Calculated properties

| Crystal | Space group | Case | Method | Result |
|---|---|---|---|---|
| CoNiCu2 | P4mm | -3.6% biaxial strain in the (001) plane, other dimensions held | DFT (LDA) | density of states within about 0.2 eV of the Fermi level 0.745 states/eV per atom; mean Fermi velocity 3.459 10⁵ m/s; spin polarisation near the Fermi level -40.37 %; largest spin moment on one atom 1.294 μB; energy relative to the unstrained cell 44.96 meV/atom; mean in-plane stress, positive in tension -20.77 GPa |
| AlBAsSb | #160 | biaxially strained by +1.5% in the (0001) plane | MS2 | density of states within about 0.2 eV of the Fermi level 0.091 states/eV per atom |
| vanadium(IV) telluride (VTe$_{2}$) | - | free-standing 2D crystal, biaxial in-plane strain ε = +2% | DFT (r2SCAN) | density of states within about 0.2 eV of the Fermi level 0.631 states/eV per atom; spin polarisation near the Fermi level 76.63 %; largest spin moment on one atom 1.562 μB; mean in-plane stress, positive in tension 1.241 N/m |
| CoPt$_{2}$Cu | #160 | - | DFT-PBEsol | density of states within about 0.2 eV of the Fermi level 0.857 states/eV per atom; mean Fermi velocity 4.096 10⁵ m/s; spin polarisation near the Fermi level -50.15 %; largest spin moment on one atom 1.828 μB; Drude plasma energy (mean over directions) 6.484 eV; Drude plasma energy (in the basal plane) 7.148 eV |